DFT results

According to rev-vdW-DF2, a 5-layer stack of MoS2 in AbA BcB CbC AcA CbC stacking (sites lettered from the bottom, anions in capitals) (remark: not checked against measurements) has a valence band edge Ev relative to the vacuum above the top surface of -5.552 eV and a CBM vs. vacuum (top surface) of -4.605 eV.
According to r2SCAN+rVV10, a parallel bilayer of WS2 in AbA BcB stacking (under a vertical pressure of 2 GPa, sites lettered from the bottom, anions in capitals) (remark: not checked against measurements) has a VBM at Γ relative to the vacuum level above of -5.430 eV, a wavefunction weight on layer 1 from the bottom at the valence band edge Ev of 46 %, a wavefunction weight on layer 2 from the bottom at the valence band edge Ev of 54 %, a conduction band edge at K with respect to the vacuum level above the slab of -4.092 eV, a share of the CBM partial charge density in layer 1 from the bottom of 100 % and a share of the CBM partial charge density in layer 2 from the bottom of 0.00 %.
According to LDA, a 4-layer stack of BN in Ab Ca Ab Ba stacking (sites labeled bottom to top, uppercase for anions and lowercase for cations) (remark: not checked against measurements) has a valence band edge Ev relative to the vacuum above the top surface of -6.035 eV and a CBM vs. vacuum (top surface) of -1.942 eV.
At the optB86b-vdW level, 4 ML MoSe2 with layer sequence (AbA)(BcB)(CaC)(BcB) (sites labeled bottom to top, uppercase for anions and lowercase for cations) (remark: not checked against measurements) shows a valence band edge Ev relative to the vacuum above the top surface of -5.180 eV and a CBM vs. vacuum (top surface) of -4.218 eV.